Calculated properties

With DFT-PBEsol, we obtain for Cd2Al2O5 (Ima2) (on the lattice of Ca2Al2O5) a lowest optical phonon at the zone centre (negative if imaginary) of -151.9 cm⁻¹.
With DFT-r2SCAN, we obtain for ZrPtGa (P63/mmc) (+1.5% uniaxial strain along [11-20], other dimensions held) a density of states within about 0.2 eV of the Fermi level of 0.553 states/eV per atom, an energy relative to the unstrained cell of 3.599 meV/atom and a uniaxial stress, positive in tension of 4.352 GPa.